{"compound": "Ag2SiS3", "space_group": "Imm2", "system": "(100) surface plane", "method": "r2SCAN+rVV10", "specific surface energy [J/m²]": 0.36}
{"compound": "chalcopyrite lithium indium telluride", "system": "(110) surface plane", "method": "r2SCAN+rVV10", "specific surface energy [J/m²]": 0.43}
{"compound": "HfTiNb4O8N4", "space_group": "Pc", "system": "(311) surface", "method": "r²SCAN", "specific surface energy [J/m²]": 1.39}
{"compound": "calcium orthostannate", "space_group": "Pmc21", "system": "(110) surface plane", "method": "r²SCAN", "specific surface energy [J/m²]": 1.43}
{"compound": "ZnGaGeN3", "space_group": "Pna21", "system": "(210) surface", "method": "r²SCAN", "specific surface energy [J/m²]": 1.72}
{"compound": "NiFeAs6", "space_group": "Pn-3", "system": "(100) surface plane, spin-unpolarized", "method": "r²SCAN", "specific surface energy [J/m²]": 1.04}
{"compound": "NiCaO3", "space_group": "Cmcm", "system": "(112) surface plane, spin-unpolarized", "method": "r²SCAN", "specific surface energy [J/m²]": 1.72}
{"compound": "N4H16NbW4O15", "space_group": "P-4", "system": "(100) surface plane", "method": "r²SCAN", "specific surface energy [J/m²]": 0.57}
{"compound": "Mo2V2Sc3CaC8", "space_group": "P3m1", "system": "(10-13) surface plane", "method": "PBEsol", "specific surface energy [J/m²]": 2.18}
{"compound": "BiNb3SbTe5", "space_group": "Fmm2", "system": "(010) surface", "method": "r2SCAN+rVV10", "remark": "may be polar", "specific surface energy [J/m²]": 1.01}
{"compound": "ZnNi2Mn3", "space_group": "P-3m1", "system": "(11-20) surface plane", "method": "r²SCAN", "specific surface energy [J/m²]": 1.78}
{"compound": "CdIn3SnP5", "space_group": "C2221", "system": "(710) surface", "method": "r2SCAN+rVV10", "specific surface energy [J/m²]": 0.91}